{"compound": "orthorhombic Ga3Al2P3Sb2", "space_group": "Imm2, no. 44", "system": "(001) biaxial strain, ε_∥ = -3%, ε_⊥ = 0", "method": "PBEsol", "remark": "without LO-TO splitting", "highest Γ-point phonon frequency [cm^-1]": 443}
{"compound": "BaRh2Sn", "space_group": "R-3m", "system": "+1.5% uniaxial strain along [0001]", "method": "HSE06", "lowest zone-center optical phonon frequency (negative if imaginary) [cm^-1]": 55.53}
{"compound": "hexagonal gallium selenide", "space_group": "P6_3/mmc, no. 194", "system": "NiAs-type input structure", "method": "HSE06+D3(BJ)", "remark": "doubtful: it includes the strain energy of another functional's geometry", "formation enthalpy [eV per atom]": -0.42, "expt.": "GaSe (phase not stated): formation enthalpy -145 kJ/mol (single crystal, 298.15 K, combustion and synthesis calorimetry)"}
{"compound": "cubic Mg6TiO8", "space_group": "Fm-3m, no. 225", "method": "mBJ", "remark": "doubtful", "average electron effective mass [m_0]": 4.73}
{"compound": "hexagonal chromium nitride", "space_group": "P-62m, no. 189", "method": "HSE06", "lowest zone-center optical phonon frequency (negative if imaginary) [cm^-1]": -1419}
{"compound": "monoclinic Cs3RbLi2P2", "space_group": "Pm, no. 6", "system": "ε_[100] = -1.5%, uniaxial", "method": "PET-OMAD-S (machine-learned potential)", "elastic strain energy [meV/atom]": 0.287, "uniaxial tensile stress (negative in compression) [GPa]": -0.196}
{"compound": "cubic MgTiIrGa", "space_group": "F-43m, no. 216", "method": "LDA", "cell volume per atom [Å^3/atom]": 14.4}
{"compound": "Sr3Ca2ZnN3Cl3", "space_group": "Cm", "method": "PET-MAD-S 1.6+D3(BJ) (machine-learned potential)", "formation enthalpy [eV per atom]": -1.65}
{"compound": "tetragonal VIr", "method": "r2SCAN-L", "formation enthalpy [eV per atom]": -0.51}
{"compound": "cubic InAl3As4", "space_group": "P-43m, no. 215", "method": "HSE06", "theoretical energy gap [eV]": 2.20}
{"compound": "orthorhombic LaMg", "space_group": "Cmcm, no. 63", "system": "lattice parameters set to LaIn values", "method": "PBEsol", "remark": "without LO-TO splitting", "highest Γ-point phonon frequency [cm^-1]": 276}
{"compound": "trigonal HfV2S4Se2", "space_group": "P-3m1, no. 164", "method": "r2SCAN+rVV10", "cell volume per atom [Å^3/atom]": 20.3}
{"compound": "CsKPdGe2", "space_group": "P-6m2", "method": "LDA", "formation enthalpy [eV per atom]": -0.03}
{"compound": "orthorhombic Mg2Cu2AsP", "space_group": "Imma, no. 74", "method": "PBEsol", "B_0 [GPa]": 91}
{"compound": "KZn2BO3Cl2", "space_group": "R32", "method": "LDA", "formation enthalpy [eV per atom]": -2.06}
{"compound": "tetragonal Cr5Ru3", "space_group": "P4/mmm, no. 123", "method": "HSE06", "theoretical energy gap [eV]": 0.00, "expt.": "Cr5Ru3 (phase not stated): band gap 0 eV (a metal, no gap)"}